Computed values

Formula	Symmetry	Case	Functional	Remark	Result
monoclinic hafnia	-	interstitial F complexed with Hf-site Nb, charge -1, spin 1/2, about C1 symmetry, nucleus: Hf with 7 O at 2.04 to 2.26 Å, 3.44 Å from the atom with the most spin	HSE06	hardly checked against measurements for such a metal; the isotropic part lacks core polarization	principal component of A(¹⁷⁷Hf) with the smallest absolute value 12.5 MHz; intermediate-magnitude principal value of the ¹⁷⁷Hf hyperfine tensor 13.1 MHz; principal component of A(¹⁷⁷Hf) with the largest absolute value 13.7 MHz
4H-silicon carbide	P6$_{3}$mc	Si-site P complexed with a C-on-Si antisite defect, on the quasi-cubic site of Si and the quasi-cubic site of Si, net spin 0 μB at charge +1 and 1 μB at charge 0	HISS	one charge is never the lowest (negative U)	generalised configuration coordinate offset ΔQ between the +1 and 0 charge states 2.89 amu^½ Å; maximum atomic displacement between charge states +1 and 0 0.52 Å
non-crystalline In-Zn oxide of metal composition In:Zn = 1:2	-	O atom (bonded to 1 In and 3 Zn; 3.32 Å from the defect) at an O vacancy holding two H (charge +2; as one H on metal and a hydroxyl; the missing O was bonded to 2 In and 2 Zn; nearest metals Zn at 1.9 Å, In at 2.4 Å, Zn at 2.7 Å, In at 2.7 Å and Zn at 3.1 Å)	HSE06 on r2SCAN geometries	such values missed their lab check; a learned potential made the glass	C_Q(¹⁷O) -2.67 MHz
bare WC(0001), ending in W	-	ordered monolayer of the carboxylic acid C5H10O2 (R-COOH → RCOO* + ½ H2, R = butyl), 5.47 molecules per nm², 2 per cell	rev-vdW-DF2	not checked against measurements	work function of the bare surface 5.13 eV